First-principles data

r2SCAN+rVV10 with HSE06 band edges gives the point defect F_Se in InSiSe3 in P-31m, no. 162 a unpaired electrons (charge +1) of 0.00, a unpaired electrons (charge 0) of 1 and a unpaired electrons (charge -1) of 0.00.

r²SCAN predicts that the (001) surface plane of K2Y4Cu4Se9 in C2/m, no. 12 (terminated by Se over Y and, on the other side, terminated by Se over KCu) has a mean surface energy of 0.45 J/m² and a mean tensile surface stress averaged over directions of 0.1 N/m.

r²SCAN gives the (010) surface plane of TiNb3B4 in Pmm2, no. 25 (terminated by TiNbB2 over Nb2B2 and, on the other side, terminated by Nb2B2 over TiNbB2) a mean surface energy of 3.92 J/m² and a mean tensile surface stress averaged over directions of 1.9 N/m.

r²SCAN predicts that the (10-10) surface plane of Hf2GaC in P6_3/mmc, no. 194 (terminated by Ga (out of Hf2Ga) over 2 Hf (out of Hf2Ga) and 2 C) has an outer atoms move out from slab middle (Ga) of -0.44 Å.